| compound | space group | functional | remark | net magnetic moment μ [μB/atom] |
|---|---|---|---|---|
| RbCrO2 | I-42d | r²SCAN+U | - | 0.75 |
| Li2NiF5 | Cm | r²SCAN+U | - | 0.00 |
| ScInTe2 | P-3m1 | r²SCAN+rVV10 | - | 0.00 |
| HfSiTe | P4/nmm | r²SCAN+rVV10 | - | 0.00 |
| SrEu(SO3)2 | Pm | r2SCAN | the magnetic order is undecided | 0.70 |
| LiMgGaH6 | P1 | PBEsol | - | 0.00 |
| PrZn2 | Fd-3m | PBE | 4f moments left out | 0.00 |
| La2Ti2O5Te2 | I4/mmm | r2SCAN | - | 0.00 |